{"formula": "a single Mn adatom on monolayer MoS2", "xc": "r2SCAN+rVV10", "remark": "functionals disagree on its spin", "nearest-neighbor S distance at the saddle point of the minimum-barrier hop [Å]": 2.50, "adatom z coordinate at the saddle point of the easiest hop, with the clean surface's topmost atom at z = 0 [Å]": 1.97, "Bader partial charge at the lowest-barrier hop's transition state [e]": 0.69, "Hirshfeld spin moment (absolute value) of the diffusing adatom at the top of the lowest hopping barrier [Bohr magnetons]": 5.33}
{"formula": "Mo adatom on single-layer 1T-HfS₂", "xc": "r2SCAN+rVV10", "nearest-neighbor S distance at the saddle point of the minimum-barrier hop [Å]": 2.32, "adatom z coordinate at the saddle point of the easiest hop, with the clean surface's topmost atom at z = 0 [Å]": 0.39, "Bader partial charge at the lowest-barrier hop's transition state [e]": 0.65, "Hirshfeld spin moment (absolute value) of the diffusing adatom at the top of the lowest hopping barrier [Bohr magnetons]": 1.58}
{"formula": "lone molybdenum atom on copper (111) carrying 25% of a monolayer of sulfur", "xc": "r2SCAN+rVV10", "remark": "the added element's arrangement is assumed", "d_min(adatom–S) at the lowest-energy adsorption site [Å]": 2.26, "perpendicular height over the clean surface's highest atom, in the most favorable site [Å]": 0.22, "q_Bader at the most stable adsorption site [e]": 1.27, "magnitude of the Hirshfeld atomic spin population N↑ − N↓ of the adatom at the minimum-energy site [Bohr magnetons]": 0.00}
{"formula": "a single Cu adatom on Ru(0001) with a quarter monolayer of S", "xc": "r2SCAN+rVV10", "remark": "the added element's arrangement is assumed", "nearest-neighbor S distance at the saddle point of the minimum-barrier hop [Å]": 2.21, "adatom z coordinate at the saddle point of the easiest hop, with the clean surface's topmost atom at z = 0 [Å]": 0.34, "Bader partial charge at the lowest-barrier hop's transition state [e]": 0.31, "Hirshfeld spin moment (absolute value) of the diffusing adatom at the top of the lowest hopping barrier [Bohr magnetons]": 0.00}